| Compound | Symmetry | Functional | Remark | Result | lab value |
|---|---|---|---|---|---|
| CSb$_{3}$ | C2/m | r2SCAN+rVV10 | - | E$_{f}$ 0.5 eV/atom | - |
| CoK$_{3}$O$_{2}$ | Pnma | DFT (r2SCAN) | - | ρ$_{calc}$ 2.71 g/cm3; cohesive energy (E$_{coh}$) 3.37 eV/atom | - |
| N$_{3}$SiTa | C2/c | DFT (r2SCAN) | - | magnetization M 0.0 μB/atom | - |
| alpha-quartz O$_{2}$Si | P3$_{2}$21 | diffusion Monte Carlo on cohesion (with LDA's fixed nodes, against r2SCAN) | - | DMC correction to the cohesive energy 0.07 eV/atom | - |
| Sb$_{4}$Sc$_{2}$V$_{3}$ | Cm | r2SCAN+rVV10 | - | calculated energy band gap 0.0 eV | - |
| Heusler Co$_{2}$SnTi | Fm$\bar{3}$m | DFT-PBEsol | - | magnetization M 0.5 μB/atom | saturation moment per atom = 0.5 μB (low temperature compared to Tc, SQUID magnetometry) |
| AlInNbTe$_{5}$ | P2$_{1}$ | r2SCAN+rVV10 | the magnetic order is undecided | maximum local magnetic moment 0.69 μ_B; magnetisation μ$_{0M}$ 0.04 T; absolute value of the spin polarization at E$_{F}$ 33 %; energy of the lowest non-ferromagnetic order relative to the ferromagnetic state 0.0 meV per magnetic atom | - |
| Cu$_{4}$O$_{3}$Zn | Pmmm | DFT (r2SCAN) | - | E$_{f}$ -0.7 eV/atom | - |